Calculated properties

| crystal | space group | case | functional | remark | result |
|---|---|---|---|---|---|
| monoclinic KBiZr₂O₆ | C2/m, No. 12 | - | LDA | - | hole conductivity effective mass (directional harmonic mean) 0.698 mₑ |
| monoclinic ordered Mg₀.₃₇₅Zn₀.₆₂₅O | Pm, No. 6 | uniaxial ε_[001] = +2%, ε⊥ = 0 | LDA | - | hole conductivity effective mass (directional harmonic mean) 0.710 mₑ; energy relative to the unstrained structure 2.656 meV per atom; axial stress under uniaxial loading (tensile positive) 4.025 GPa |
| tetragonal ordered InP₀.₈As₀.₂ | I4̄m2, No. 119 | (001) plane strained biaxially by -0.75% | PBE | doubtful: the gap is so narrow that the bands may be inverted | hole conductivity effective mass (directional harmonic mean) 0.055 mₑ |
| monoclinic InGaAl₅As₇ | Cm, No. 8 | - | PBE | - | hole conductivity effective mass (directional harmonic mean) 0.184 mₑ |
| trigonal ordered Sn₀.₂₅Si₀.₇₅O₂ | P3, No. 143 | - | PBE | doubtful | hole conductivity effective mass (directional harmonic mean) 2.427 mₑ |
| ZrSn2GeO8 | Cmm2 | - | PBE | - | hole conductivity effective mass (directional harmonic mean) 1.677 mₑ |
| rhombohedral Mg₂HfGeO₆ | R3, No. 146 | - | PBE | doubtful | hole conductivity effective mass (directional harmonic mean) 1.699 mₑ |
| rhombohedral ordered Ga₀.₆Al₀.₄P | R3m, No. 160 | - | PBE+D4 | - | hole conductivity effective mass (directional harmonic mean) 0.264 mₑ |